First-principles data

Within LDA, the (11-20) surface of Ge2SiC (R3m) (8.8 Å film) is found to have an average distance from each atom to its closest neighbor of 2.001 Å, a geometric slab thickness excluding atomic radii of 8.346 Å and a shortest interatomic distance of 1.781 Å.
Within PBEsol, As at the N position (next to 1 Al and 3 Ga) in GaAlN$_2$ (Pmn2$_1$) (site fraction 1/16) is found to have a lattice parameter along the a axis of 3.193 Å, a b lattice parameter of 5.539 Å, a c of 5.178 Å, a mean dopant–neighbour distance over the 4 closest atoms of 2.271 Å and a relative change in volume per atom of 4.931 %.
NiAs-type nickel bismuthide(11$\bar{2}$0) surface (thickness t = 6.2 Å) was studied in PBEsol, where its specific surface energy equals 1.01 J/m².
Within PBEsol, Ti$_4$CN(100) surface (I$\bar{4}$m2) (thickness t = 6.2 Å) is found to have a work function Φ of 3.56 eV.
Within PBE, a neutral Zr-on-Hf antisite defect in Hf$_2$ZrC$_3$ (P$\bar{3}$m1) (supercell of 24 atoms) is found to have an electronic density of states near the Fermi level (within about 0.4 eV) of 0.144 states/eV per atom.
HfMoO$_5$ (Cm) was studied in r2SCAN, where its lattice parameter along the a axis equals 13.12 Å, its b lattice parameter equals 3.832 Å, its c equals 3.946 Å, its ρ equals 5.932 g/cm3, its average distance from each atom to its closest neighbor equals 1.874 Å and its conventional unit cell angle β equals 90.47 deg.
Na$_2$Be$_2$O$_3$(001) surface (P2$_1$/c) (thickness t = 7.4 Å) was studied in MACE-MPA-0+D3(BJ) (machine-learned potential), where its specific surface energy equals 1.07 J/m².
Within PBE, ScGaN$_2$(11$\bar{2}$0) surface (P3m1) (thickness t = 5.1 Å) is found to have an electron affinity χ of 2.93 eV.
Within PBEsol, RuNiSi$_4$(101) surface (P4/mmm) (thickness t = 12.7 Å) is found to have a specific surface energy of 1.18 J/m².
Within PBE, Hf$_3$Si$_3$N$_8$ (Imm2) is found to have a calculated bandgap energy of 1.47 eV.
Within PW91, galena (lead(II) sulfide) (remark: doubtful: it includes the strain energy of another functional's geometry) is found to have a ΔE$_f$ of -0.57 eV atom⁻¹. When PbS (Fm-3m) is measured, the formation enthalpy is -100.4 kJ/mol (298 K).
Within PBE+D3(BJ), a sheet of antimony sulfide (Pnma) (2-layer) is found to have a cleaving energy of 0.58 J/m².